Simulation summary

formula  space group  functional  cell volume per atom [Å3/atom]
LiNa₂CuSe₂  P6̄m2  DFT (PBEsol)  19.7